Calculated properties

1. monoclinic ZnInSiN3 (Cc, no. 9), (001) plane strained biaxially by +2.4%, remaining dimensions unchanged: r²SCAN average nearest-neighbor distance ⟨dNN⟩ 1.873 angstrom, shortest In–neighbor distance in the first coordination shell 2.152 angstrom, distance from In to its farthest first-shell neighbor 2.220 angstrom
2. WNiSi (Amm2), +1.5% shear strain between [010] and [100]: GGA-PBE average nearest-neighbor distance ⟨dNN⟩ 2.423 angstrom, shortest W–neighbor distance in the first coordination shell 2.669 angstrom, distance from W to its farthest first-shell neighbor 2.977 angstrom
3. zirconium(IV) sulfide, two-dimensional structure: GGA-PBE average nearest-neighbor distance ⟨dNN⟩ 2.571 angstrom, geometric thickness (center to center of the outermost atoms) 2.897 angstrom, lattice constant a 3.679 angstrom, mean bond length between the Zr site and its 6 nearest neighbours 2.571 angstrom
4. rhombohedral ordered K0.5Li0.5TaO3 (R3, no. 146), (0001) plane strained biaxially by +2.4%, remaining dimensions unchanged: GGA-PBE average nearest-neighbor distance ⟨dNN⟩ 2.028 angstrom, shortest K–neighbor distance in the first coordination shell 2.776 angstrom, distance from K to its farthest first-shell neighbor 2.985 angstrom
5. monoclinic Au4N3Br2Cl (C2, no. 5), +3% uniaxial strain parallel to [100]: r²SCAN (remark: doubtful) average nearest-neighbor distance ⟨dNN⟩ 2.160 angstrom, shortest N–neighbor distance in the first coordination shell 2.005 angstrom
6. rhombohedral BiSb3SeTe5 (R3m, no. 160), [100]–[010] shear strain: +2.25%: PBE+D3(BJ) average nearest-neighbor distance ⟨dNN⟩ 2.997 angstrom, shortest Bi–neighbor distance in the first coordination shell 2.883 angstrom, distance from Bi to its farthest first-shell neighbor 3.221 angstrom
7. GeSi2N4 (Pm), +1.5% uniaxial strain along [010], other dimensions held: GGA-PBE average nearest-neighbor distance ⟨dNN⟩ 1.763 angstrom, shortest Ge–neighbor distance in the first coordination shell 1.832 angstrom, distance from Ge to its farthest first-shell neighbor 1.870 angstrom
8. rhombohedral ordered Cd0.5Zn0.5S (R3m, no. 160), (0001) plane strained biaxially by -3%, remaining dimensions unchanged: GGA-PBE average nearest-neighbor distance ⟨dNN⟩ 2.365 angstrom, shortest S–neighbor distance in the first coordination shell 2.310 angstrom, distance from S to its farthest first-shell neighbor 2.503 angstrom